| compound | symmetry | system | method | result |
|---|---|---|---|---|
| cubic Laves phase YCo<sub>2</sub> | No. 227 | - | PBEsol | frequency of the lowest Γ-point optical mode (negative values denote imaginary frequencies) 115.3 cm-1 |
| tetragonal V<sub>2</sub>RhNi | No. 123 | - | PBEsol | frequency of the lowest Γ-point optical mode (negative values denote imaginary frequencies) 128.1 cm-1 |
| tetragonal Hf<sub>5</sub>CrCo<sub>4</sub> | No. 123 | - | PET-OMat-S (machine-learned potential) | frequency of the lowest Γ-point optical mode (negative values denote imaginary frequencies) 43.18 cm-1 |
| Pb2ZrSnO6 | P4mm | on the lattice of Pb2ZrTiO6 | PBEsol | frequency of the lowest Γ-point optical mode (negative values denote imaginary frequencies) -50.39 cm-1; average electronic part of the relative permittivity 6.128; zero-frequency electronic refractive index (directional average) 2.475; birefringence Δn (n<sub>e</sub> − n<sub>o</sub>) -0.089 |
| tetragonal Li<sub>4</sub>Cl<sub>2</sub>IBr | No. 82 | - | PET-OMAD-S+D3(BJ) (machine-learned potential) | frequency of the lowest Γ-point optical mode (negative values denote imaginary frequencies) 59.41 cm-1 |
| tetragonal LaOs<sub>2</sub>Cd<sub>2</sub>C | No. 123 | - | HSE06 | frequency of the lowest Γ-point optical mode (negative values denote imaginary frequencies) 47.03 cm-1 |
| tetragonal NbPt<sub>2</sub>Al<sub>5</sub> | No. 139 | - | PBEsol | frequency of the lowest Γ-point optical mode (negative values denote imaginary frequencies) 79.69 cm-1 |
| monoclinic Co<sub>2</sub>Pt<sub>2</sub>Ni<sub>3</sub> | No. 12 | - | r2SCAN | frequency of the lowest Γ-point optical mode (negative values denote imaginary frequencies) 102.3 cm-1 |
| HgZn3S3Se | P3m1 | - | PBEsol | frequency of the lowest Γ-point optical mode (negative values denote imaginary frequencies) 22.46 cm-1 |
| tetragonal HfPtIn<sub>5</sub> | No. 123 | - | HISS | frequency of the lowest Γ-point optical mode (negative values denote imaginary frequencies) 59.79 cm-1 |
| hexagonal Sc<sub>2</sub>Hf<sub>3</sub>Fe | No. 194 | - | SevenNet-l3i5 (machine-learned potential) | frequency of the lowest Γ-point optical mode (negative values denote imaginary frequencies) -65.47 cm-1 |
| tetragonal Np<sub>2</sub>Te<sub>5</sub> | No. 137 | - | PET-OMat-S (machine-learned potential) | frequency of the lowest Γ-point optical mode (negative values denote imaginary frequencies) 30.52 cm-1 |
| tetragonal Ti<sub>2</sub>TaNbNi<sub>2</sub>Ga<sub>10</sub> | No. 139 | - | SevenNet-l3i5 (machine-learned potential) | frequency of the lowest Γ-point optical mode (negative values denote imaginary frequencies) 18.00 cm-1 |
| orthorhombic VPdCoNi | No. 47 | - | MACE-MPA-0 (machine-learned potential) | frequency of the lowest Γ-point optical mode (negative values denote imaginary frequencies) 106.3 cm-1 |
| monoclinic Fe<sub>2</sub>Pd<sub>5</sub> | No. 15 | - | EAM (force field) | frequency of the lowest Γ-point optical mode (negative values denote imaginary frequencies) 80.36 cm-1 |
| orthorhombic PbCd<sub>2</sub>SnSe<sub>4</sub> | No. 47 | - | SevenNet-l3i5 (machine-learned potential) | frequency of the lowest Γ-point optical mode (negative values denote imaginary frequencies) -34.77 cm-1 |